Calculated properties

According to r2SCAN+U, YCrNpO6 in P-31c has a mean Bader basin volume (Y) of 12.9 Å³, a mean Bader basin volume (Cr) of 7.7 Å³, a mean Bader basin volume (Np) of 14.0 Å³ and a mean Bader basin volume (O) of 13.8 Å³.